Simulation summary

Experimentally, ScCl3 (R-3) has a cohesive energy of 4.45 eV per atom (heats of formation). When ScCl3 in R-3 (on the r2SCAN+rVV10 structure) is calculated with RPA, the cohesion energy is 4.25 eV/atom.
When FeF2 (P42/mnm) is measured, the cohesive energy is 4.29 eV per atom (heats of formation). When rutile FeF$_2$ is calculated with r²SCAN+rVV10, the cohesion energy is 4.62 eV/atom.
We ran r²SCAN+rVV10 on CuMg$_2$ in Fddd and found that its cohesion energy is 2.67 eV/atom.
We ran DFT-r2SCAN on jacobsite (Fe$_2$MnO$_4$) and found that its cohesion energy is 5.20 eV/atom.
We ran r²SCAN+rVV10 on TlAgSe2 in P-31m and found that its cohesion energy is 2.66 eV/atom.
Experimentally, Cd (P63/mmc) has a cohesive energy of 1.17 eV per atom (hcp). We ran r²SCAN+rVV10 on hcp Cd in P6$_3$/mmc and found that its cohesion energy is 1.33 eV/atom.
When Cs2PdSe8 in I41/acd is calculated with DFT-r2SCAN, the cohesion energy is 2.93 eV/atom.
When Ti$_2$SrBaO$_6$ in Fm-3m is calculated with r²SCAN+rVV10, the cohesion energy is 6.61 eV/atom.